| Compound | Space group | System | Functional | Remark | Result |
|---|---|---|---|---|---|
| In4NPAs2 | Cm | (010) surface, 4.1 Å film | GGA-PBE | - | surface energy per unit area 0.4 J m⁻² |
| In3PSb2 | P3m1 | (11-20) slab, 4.5 Å thick | GGA-PBE | - | E_vac − E_VBM 5.0 eV |
| BiSbTe3 | R3m | sheet, 2 layers | PBE+D3(BJ) | doubtful | EA 4.4 eV |
| Hf3AlN | Cmcm | - | r²SCAN | - | ΔEf -1.1 eV/atom |